DFT results

ordered Pb2SnTe1.5Se1.5 (C2/m) by DFT-PBEsol -> formation energy -0.40 eV per atom
RuCo3Si8 (Fmmm), Au substituting for Co (site 2 of 2), 1 in 6 by TM -> density of states within about 0.4 eV of the Fermi level 0.344 states/eV per atom